Calculated properties

ordered Ga₀.₅Al₀.₅N (space group Pmc2₁, No. 26), substitutional Be impurity at the Al site (Be_Al)
functional: r2SCAN, against HSE06's band edges
defect's deepest level, from the nearer band edge: 0.94 eV
defect's acceptor level, above the valence-band top: 0.94 eV

InSe3 (space group P1), interstitial H
functional: r2SCAN+rVV10, against HSE06's band edges
defect's deepest level, from the nearer band edge: 0.68 eV
defect's donor level, below the conduction-band bottom: 0.68 eV
defect's acceptor level, above the valence-band top: 0.76 eV
formation energy of interstitial H⁺ at the valence-band top: 0.58 eV

ordered InSb₀.₅P₀.₅ (space group I4̄2d, No. 122), substitutional Ca impurity at the In site (Ca_In)
functional: a hydrogen-like model (on r2SCAN's band mass)
remark: a hydrogen-like estimate
defect's deepest level, from the nearer band edge: 0.02 eV
Ca's acceptor level above the valence-band top: 0.02 eV

wurtzite CdTe (space group P63mc), Sb on Te's site
functional: r2SCAN, against HSE06's band edges
defect's deepest level, from the nearer band edge: 0.50 eV
dopant acceptor level above the valence-band top: 0.50 eV

BaSr3Te2Se2 (space group R3m), Rb on Sr's site
functional: r2SCAN, against HSE06's band edges
defect's deepest level, from the nearer band edge: 0.33 eV
defect's acceptor level, above the valence-band top: 0.33 eV
defect's classical barrier to capture: 2.62 eV
peak energy of the acceptor's emission: 1.82 eV

La6Zn2O6Te2Se3 (space group Imm2), As on Se's site
functional: r2SCAN, against HSE06's band edges
defect's deepest level, from the nearer band edge: 0.71 eV
dopant acceptor level above the valence-band top: 0.71 eV

AgAlBeCdS₄ (space group Pc, No. 7), substitutional Pd impurity at the Ag site (Pd_Ag)
functional: r2SCAN+rVV10, against HSE06's band edges
defect's deepest level, from the nearer band edge: 1.41 eV
defect's donor level, below the conduction-band bottom: 2.50 eV
defect's acceptor level, above the valence-band top: 1.96 eV
defect's classical barrier to capture: 1.62 eV
peak energy of the acceptor's emission: 1.57 eV

CuBe2GaTe4 (space group I-42m), interstitial H
functional: r2SCAN+rVV10, against HSE06's band edges
defect's deepest level, from the nearer band edge: 0.52 eV
defect's donor level, below the conduction-band bottom: 1.09 eV
defect's acceptor level, above the valence-band top: 0.52 eV
formation energy of interstitial H⁺ at the valence-band top: 1.53 eV

Ga2SiSe (space group I-42d), Cd on Ga's site
functional: r2SCAN, against HSE06's band edges
defect's deepest level, from the nearer band edge: 0.34 eV
Cd's acceptor level above the valence-band top: 0.34 eV

Cu₂SSe₃SiZn (space group Cm, No. 8), substitutional As impurity at the Se site (As_Se)
functional: r2SCAN, against HSE06's band edges
defect's deepest level, from the nearer band edge: 0.21 eV
dopant acceptor level above the valence-band top: 0.21 eV

O₅Ta₂ (space group Pmmn, No. 59), F interstitial (Fᵢ)
functional: r2SCAN, against HSE06's band edges
defect's deepest level, from the nearer band edge: 0.62 eV
defect's acceptor level, above the valence-band top: 0.62 eV

ZnAlAsS (space group R3m), Be on Al's site
functional: r2SCAN, against HSE06's band edges
defect's deepest level, from the nearer band edge: 0.14 eV
defect's acceptor level, above the valence-band top: 0.14 eV

Y4Bi2O11 (space group C2), Cr on Y's site
functional: r2SCAN, against HSE06's band edges
defect's deepest level, from the nearer band edge: 0.74 eV

ordered CdTe₀.₅Se₀.₂₅S₀.₂₅ (space group I4̄2m, No. 121), substitutional N impurity at the Te site (N_Te)
functional: a hydrogen-like model (on r2SCAN+rVV10's band mass)
remark: a hydrogen-like estimate
defect's deepest level, from the nearer band edge: 0.07 eV
N's acceptor level above the valence-band top: 0.07 eV

Al₅As₉Be₂Si₂ (space group C222, No. 21), substitutional Ga impurity at the Si site (Ga_Si)
functional: a hydrogen-like model (on r2SCAN's band mass)
remark: a hydrogen-like estimate
defect's deepest level, from the nearer band edge: 0.06 eV
Ga's acceptor level above the valence-band top: 0.06 eV

As2P2S7 (space group P21/c), Ge on As's site
functional: r2SCAN+rVV10, against HSE06's band edges
defect's deepest level, from the nearer band edge: 1.46 eV
defect's donor level, below the conduction-band bottom: 1.83 eV
dopant acceptor level above the valence-band top: 1.46 eV

AlCd₂LiS₆Zn₂ (space group P1, No. 1), substitutional P impurity at the S site (P_S)
functional: r2SCAN+rVV10, against HSE06's band edges
defect's deepest level, from the nearer band edge: 1.19 eV
defect's acceptor level, above the valence-band top: 1.19 eV
defect's classical barrier to capture: 1.91 eV
peak energy of the acceptor's emission: 1.79 eV

BeCN2 (space group I-4m2), Li on Be's site
functional: r2SCAN, against HSE06's band edges
defect's deepest level, from the nearer band edge: 1.01 eV
defect's acceptor level, above the valence-band top: 1.01 eV
defect's classical barrier to capture: 6.11 eV
peak energy of the acceptor's emission: 3.49 eV

N₁₈W (space group P3̄, No. 147), substitutional C impurity at the N site (C_N)
functional: r2SCAN+rVV10, against HSE06's band edges
defect's deepest level, from the nearer band edge: 1.27 eV
defect's donor level, below the conduction-band bottom: 1.47 eV
defect's acceptor level, above the valence-band top: 1.45 eV
defect's classical barrier to capture: 0.38 eV
peak energy of the acceptor's emission: 0.90 eV

LuO₄Y (space group Cm, No. 8), substitutional Sr impurity at the Y site (Sr_Y)
functional: r2SCAN, against HSE06's band edges
defect's deepest level, from the nearer band edge: 1.24 eV
dopant acceptor level above the valence-band top: 1.24 eV

CdLi₂Se₄Si (space group Pnma, No. 62), substitutional Ag impurity at the Cd site (Ag_Cd)
functional: r2SCAN, against HSE06's band edges
defect's deepest level, from the nearer band edge: 1.01 eV
dopant acceptor level above the valence-band top: 1.01 eV

Au₂CuTaTe₄ (space group I222, No. 23), H interstitial (Hᵢ)
functional: r2SCAN+rVV10, against HSE06's band edges
defect's deepest level, from the nearer band edge: 0.09 eV
defect's donor level, below the conduction-band bottom: 0.52 eV
defect's acceptor level, above the valence-band top: 0.09 eV
formation energy of interstitial H⁺ at the valence-band top: 1.54 eV

Al₄AuCu₅Ga₂O₁₂ (space group P2/m, No. 10), substitutional N impurity at the O site (N_O)
functional: r2SCAN, against HSE06's band edges
defect's deepest level, from the nearer band edge: 0.54 eV
dopant acceptor level above the valence-band top: 0.54 eV